r2SCAN ΔSCF on HSE06 geometries predicts that a Hf atom (bonded to 6 O at 1.94 to 2.20 Å; 2.1 Å from the defect's centre; 1.2 Å into the monoclinic HfO2 from the interface) at an O vacancy with added 2 H (charge +4; 1.6 Å into the monoclinic HfO2 from the interface) in a stack of m-HfO$_2$(001)/a-SiO$_2$ heterostructure (remark: atoms' shifts narrowly missed their lab check; one small model of the interface; the passivant doesn't stay bonded at the defect; a final state kept from drawing electrons into an empty level; the frozen core made Hf's shifts 21% too large in test molecules) has a defect-induced shift in the Hf 4f binding energy of the same atom of 1.61 eV.

r2SCAN on HSE06 geometries predicts that C replacing Al in w-AlN (charge -2, spin 1/2, about Cs symmetry, nucleus: Al with 4 N at 1.89 to 1.98 Å and 1 C at 2.13 Å, 2.13 Å from the atom with the most spin, mean of 2 alike) (remark: this charge is never the stable one; the isotropic part lacks core polarization) has an isotropic hyperfine parameter a for ²⁷Al of -11.1 MHz and a ²⁷Al anisotropic hyperfine constant b (A∥ = a + 2b) of 2.02 MHz.

HSE06 ΔSCF on r2SCAN geometries predicts that amorphous 5:1:3 indium-gallium-zinc oxide (pristine structure) (remark: such values missed their lab check; a learned potential made the glass) has a change in the mean binding-energy difference O 1s less In 3d (relative to crystalline In2O3, highest of 4 quenched samples) of 0.06 eV, a 1-sigma scatter of the change in the average XPS binding energy difference O 1s − In 3d (4 quenched samples) of 0.06 eV, a change in the mean binding-energy difference O 1s less Zn 2p (relative to crystalline ZnO, mean over 4 quenched samples) of -0.48 eV, a change in the mean binding-energy difference O 1s less Zn 2p (relative to crystalline ZnO, lowest of 4 quenched samples) of -0.55 eV, a change in the mean binding-energy difference O 1s less Zn 2p (relative to crystalline ZnO, highest of 4 quenched samples) of -0.35 eV and a 1-sigma scatter of the change in the average XPS binding energy difference O 1s − Zn 2p (4 quenched samples) of 0.09 eV.

DFT-PBEsol gives the bcc W(110) / C11b WSi2(110) junction (lower crystal first, 10:4 ratio of surface cells, max. strain 0.5%, 5° between close-packed directions of adjacent crystals) (remark: the same calculation in r2SCAN missed its lab check; an idealized interface) a work of adhesion between the lower W and the upper WSi$_2$ of 4.96 J/m².

DD-r2SCAN predicts that Mg replacing Si in zinc blende SiC (lowest-energy structure taken separately for each charge) (remark: not checked against measurements) has an Ω$_{rel}$ for q = -1 with E$_F$ at the valence-band maximum of 7.8 Å^3, a ΔV$_{rel}$ (q = -1, E$_F$ = E$_C$) of 8.1 Å^3, a dΔE_f/dε for (001) in-plane biaxial strain (positive in tension), q = -1, ε$_F$ = 0 at the VBM of -154 meV/%, a rate of change of the formation energy with uniaxial-stress tensile strain along [110], q = -1, Fermi energy at the valence band edge, lowest value over orientations of -102 meV/% and a strain coefficient of the formation energy (tension positive) for uniaxial loading along [110] with free lateral relaxation, most positive over orientations, charge -1, Fermi level at E$_V$ of -61 meV/%.

DFT (LDA) gives cerium-doped tetragonal-phase HfO$_2$ (P42/nmc), doping level 6.25% of cation sites (lattice-matched to the polar phase's (111) plane under -3% biaxial strain, own minimum-energy orientation, cation disorder from a single Hf$_{30}$Ce$_2$O$_{64}$ SQS) (remark: not checked against measurements; the tetragonal cell is distorted, and is tetragonal only on average) a short lattice constant of the pseudocubic cell of 5.089 Å, an intermediate pseudocubic lattice constant of 5.096 Å and a pseudocubic long-axis length of 5.208 Å.

HSE06 on r2SCAN+rVV10 geometries predicts that a free-standing (100) film of 6 cation layers cut from antipolar orthorhombic (Pbca) ZrO2 (indexed on a 10.1 × 5.3 × 5.1 Å cell, in-plane lattice relaxed, with areas as cut, bare) (remark: not checked against measurements; the k-mesh can miss a band edge) has a χ (bulk CBM, two-surface average) of 3.16 eV.

LC-ωPBE-D3(BJ)/SMD//B3LYP-D4 gives the aqueous cleavage of the Si-N bond of Si(CH3)(NH2)2-NHSiH3 (a cluster model of SiCN) by F⁻ (3 further explicit waters, etchant at 1 mol/L, associative path) (remark: this method missed its lab check; the change with temperature is unreliable; ωB97M-V's Si-N barriers are far below those from measured etch rates) a common logarithm of the transition-state theory (TST) rate per bond per second in 1 molar etchant at 80 °C of -3.0.

RPBE predicts that In4 cluster on Co(0001) (lowest-energy geometry found, no chemical reaction with the support) (remark: the same calculation in r2SCAN+rVV10 missed its lab check) has an energy gain per atom on clustering of isolated adatoms (positive if clustering is favourable) of 0.06 eV, an E$_{detach}$ (one atom to an isolated adatom) of 0.11 eV, a per-atom atomization energy of the supported cluster, to free atoms and the bare surface of 2.47 eV and a reaction energy for dissociation into adsorbed fragments of 2 and 2 atoms of 0.16 eV.

PBE0-D3(BJ)//ωB97X-D3(BJ) gives dissociative electron attachment to gas-phase WSF$_4$ yielding S⁻ and WF$_4$ (remark: not checked against measurements) a thermodynamic threshold (T = 0 K) of 2.94 eV.

LAK on r2SCAN geometries gives an O atom (bonded to 1 In, 1 Ga and 1 Zn; 3.36 Å from the defect) at interstitial H (charge +1; as a hydroxyl; nearest metals Ga at 2.3 Å, Ga at 2.5 Å, Ga at 2.6 Å, In at 2.7 Å and In at 3.5 Å) in amorphous 2:2:1 indium-gallium-zinc oxide (remark: such values missed their lab check; a learned potential made the glass; includes a lasting rearrangement of the glass) a nuclear quadrupole coupling constant C_Q of ¹⁷O of 5.44 MHz.

HSE06 ΔSCF gives an O atom (bonded to 3 Al at 1.75 to 1.97 Å; 5.6 Å into the amorphous Al2O3 from the interface) in a stack of a-Al$_2$O$_3$/a-InGa$_3$Zn$_2$O$_8$ stack (remark: atoms' shifts narrowly missed their lab check; one small model of the interface; includes this model's interface dipole) a ΔBE(O 1s) vs. the amorphous InGa$_3$Zn$_2$O$_8$ interior mean of 0.14 eV.

rev-vdW-DF2 predicts that gaseous TiC14H27N3, the monomer of Ti2(C10H15N)2(NMe2)4 (C10H15N has SMILES [N-2]C12CC3CC(CC(C3)C1)C2) (from the crystal with space group P21/c, 2 formula units per primitive cell) has a dipole moment magnitude of 2.17 D.

B2GP-PLYP-D3(BJ)//ωB97X-D3(BJ) predicts that gaseous TiI3⁻ (triplet, anion of: titanium triiodide) (remark: the singlet is spin-contaminated, so the true gap is probably about twice this) has a triplet-to-singlet electronic energy change of 0.39 eV.

r2SCAN+rVV10 predicts that one Pd atom on free-standing monolayer 1T-TiS2 with one S vacancy in the upper face (where it lands from below) (remark: this method missed its lab check) has an out-of-plane position relative to the sheet centre plane of -1.74 Å.

rev-vdW-DF2//r2SCAN+rVV10 gives atomic O adsorbed on fluorinated α-Al2O3(0001), with 5.1 terminal F and 5.1 bridging F per nm² (coverage of 0.73 × 10¹⁴ cm⁻²) (remark: not checked against measurements; a bond of the surface opens) an E$_{ads}$ (negative for stable adsorption) of -1.70 eV and an adsorption energy per half O$_2$ molecule consumed, free O$_2$ as reference of 1.38 eV.

DFT (r2SCAN) predicts that S replacing O in rock salt MgO (μ$_{tot}$(q = +2) = 0 μB, μ$_{tot}$(q = +1) = 1 μB) (remark: the spin is unsure; one charge would lose its carrier to a band; one vibration describes it poorly; from an extrapolated curve; such barriers missed their lab check, and real ones can be far lower) has a classical activation energy for hole capture at charge +1, from the CC diagram of 0.91 eV.

DFT-PBEsol gives the band of the twist of SiH2 bonded to two Si (mixed with the rock of SiH3 bonded to Si; one mode per cell) at the reacting site after the step Si2H6(g) → Si2H5* + H* (at an adatom and the nearest rest atom (bare Si and bare Si)) on clean Si(111)-2×2 with adatoms (1.5 nm² per periodic cell) (remark: not checked against measurements; the product may have lower forms; rough, from few k-points) an IR intensity per cell summed over both in-plane directions of 26 km/mol.

DFT (r2SCAN) predicts that an O atom (bonded to 3 Ga; 2.90 Å from the defect) at an O vacancy (charge 0; the missing O was bonded to 4 Ga; nearest metals Ga at 1.4 Å, Ga at 2.0 Å, Ga at 2.1 Å, Ga at 2.2 Å and Ga at 3.4 Å) in Ga$_2$O$_3$ in the amorphous state (remark: not checked against measurements; a learned potential made the glass; with the core hole its sign may differ) has an initial-state O 1s core-level binding energy shift relative to the O average in the defect-free film of -0.27 eV and a change in the atom's initial-state O 1s binding energy on introducing the defect of -0.33 eV.

ωB97M-V//r2SCAN+rVV10 predicts that the reaction O-H* + SiH2(NEt2)2 → O-SiH2(NEt2)* + HNEt2 (SiH2(NEt2)2 = bis(diethylamino)silane) on methylated amorphous SiO$_2$ with 2.8 × 10¹⁴ Si-CH$_3$/cm² and 1.4 × 10¹⁴ OH/cm² (SiOCH model) (in-plane cell area 1.45 nm²) (remark: not checked against measurements; one patch of a glass that a learned potential made; the slab may have a lower form) has a ΔE$_r$ for forming the adsorbed products from the non-interacting reactants of -1.35 eV, an energy of the separated products relative to the separated reactants of -1.00 eV and an E$_{des}$ of the gaseous product of 0.35 eV.

ωB97M-V//ωB97X-D3(BJ) gives the gas-phase dissociative ionization e⁻ + AlMe2(OiPr) → AlMe2⁺ + OiPr + 2 e⁻ (remark: not checked against measurements) a thermodynamic threshold (T = 0 K) of 11.13 eV.

B2GP-PLYP-D3(BJ)//ωB97X-D3(BJ) gives the gas-phase dissociation Sb(OEt) → Sb + OEt (remark: not checked against measurements; a structure keeps a stray imaginary mode) a dissociation energy at 0 K of 2.52 eV.

r2SCAN+rVV10 predicts that the etch step COF2(g) → COF (on 1 O and 1 Ti) + F (on 1 Ti) (COF2 breaking its C-F bond) on bare tetragonal SrTiO3(001), TiO2-ended (1.21 nm² cell) (remark: not checked against measurements) has a ΔE from the separated reactants to the product of -2.99 eV.

DFT (r2SCAN) gives the asymmetric 46.4° grain boundary (12 -11 5)/(16 -3 -5) (Σ29) in CsCl-type NiAl a distance from the center of the largest interstitial hole to the nearest nucleus of 2.05 Å.